Q: What does optB88-vdW//rev-vdW-DF2 give for breakdown of CCCHCO already adsorbed on iridium (100) into CHCC* and CO* (remark: the same calculation in rev-vdW-DF2 missed its lab check)?
A: The activation barrier relative to the adsorbed reactant is 0.80 eV.

Q: What does r2SCAN+rVV10//rev-vdW-DF2 give for RuCl4* → RuCl3* + Cl* on Ru(0001) precovered with 9.8 O/nm² (1.02 nm² cell) (remark: the same calculation in rev-vdW-DF2 missed its lab check on clean surfaces' barriers; may be bound too weakly, as this method favours another spin)?
A: The activation barrier relative to the adsorbed reactant is 0.37 eV, the TS energy vs. gas-phase reactant is -2.65 eV and the change in transition-state energy from the clean surface, with both energies relative to the gas is 3.78 eV.